DFT results

Within PBEsol, the Au_Cd defect (site 3 of 4) in Cd4SSe3 [R3m, rhombohedral] (6.25% Au-doped) is found to have a lattice parameter a of 4.236 Å, a c-axis lattice parameter of 41.90 Å, a mean dopant–neighbour distance over the 4 closest atoms of 2.537 Å and a change in average atomic volume of -0.808 %.